Calculated properties

When the initial uptake of bis(ethylbenzene)molybdenum after the inhibitor 3-hexyne (100 Pa; a full layer wherever it stays) on bare W(110) versus amorphous Si3N4 with 4.3 NH2 and 4.3 NH per nm² (precursor at 10 Pa) is calculated with transition-state theory on optB88-vdW//r2SCAN+rVV10 (no better than guessing on published processes) (remark: r2SCAN+rVV10 missed its lab check on sticking probabilities; first steps on ideal surfaces, not a film's selectivity; one patch of a glass that a learned potential made; the slab has a lower form; this approach missed its lab check on selectivity; uptake on Si3N4 is rough; uptake on W(110) is rough), the log10 of the uptake rate on W(110) over that on Si3N4 (150 °C) is -2.0, the log10 of the uptake rate on W(110) over that on Si3N4 (250 °C) is -1.6 and the log10 of the uptake rate on W(110) over that on Si3N4 (350 °C) is -1.4.